DFT results

formula; symmetry; system; method; ¹³C hyperfine tensor eigenvalue with the smallest absolute value [MHz]; ¹³C hyperfine tensor eigenvalue with the second-largest absolute value [MHz]; ¹³C hyperfine tensor eigenvalue with the largest absolute value [MHz]; core contribution to A_iso(¹³C) [MHz]
4H-SiC; P63mc; interstitial Ir, 4H polytype, charge 0, spin 1/2, about C1 symmetry, nucleus: C with 4 Si at 1.82 to 1.90 Å, 2.84 Å from the atom with the most spin; HSE06; 15.8; 16.1; 24.8; -2.53
C; Fd-3m; Hg on C's site, charge 0, spin 1, about C2v symmetry, nucleus: C with 3 C at 1.47 to 1.51 Å and 1 Hg at 1.91 Å, 3.14 Å from the atom with the most spin, mean of 2 alike; HSE06; -1.43; -2.91; 21.8; -10.1